Simulation summary

r2SCAN+D3(BJ) predicts that TiPt3Se8 (C2/m) (+1.2% biaxial strain in the (100) plane) has an electronic DOS in a window of about ±0.4 eV centered on the Fermi energy of 0.269 states/eV per atom, a strain energy of 2.706 meV atom⁻¹ and an avg. in-plane stress (+ = tension) of 1.617 GPa.